Computed values

Crystal & Symmetry & System & Method & Pair interaction energy E_int (negative values indicate attraction) [eV] \\
\hline
YSc6Se7S & P-4m2 & middle pair & PET-OMat-S (machine-learned potential) & 0.131 \\